r2SCAN gives CuZnGa2 (Cmcm) (-2% equibiaxial strain in (010)) an average DOS within approximately ±0.2 eV of the Fermi level of 0.239 states/eV per atom, an E_strained − E_unstrained of 6.946 meV per atom and an average in-plane stress (tensile positive) of -3.466 GPa. GW (G0W0 from PBEsol) predicts that BeCo2Si (P4/mmm) has an average DOS within approximately ±0.2 eV of the Fermi level of 0.409 states/eV per atom and a mean carrier speed at the Fermi energy of 2.195 10⁵ m/s.